Simulation summary

Within PBEsol on r2SCAN+rVV10 geometries, a freestanding ZrO2 membrane with (111) faces and 5 cation layers, derived from the cubic Fm-3m polymorph (HF uptake: 1 per 45 Å² per face) (remark: not checked against measurements; the film left that phase as it relaxed, and what it became depends on the search; the bare film was held to its symmetry) is found to have an energy change from the bare film (per HF taken up, negative if favorable) of -2.377 eV.